TlAlS2 in I-4m2 / DFT-LDA (remark: doubtful: it includes the strain energy of another functional's geometry) / E_f -0.88 eV atom⁻¹
hexagonal LaIrGe in P-6m2, #187 / DFT (PBEsol) (remark: without LO-TO splitting) / ω_max(Γ) 222 1/cm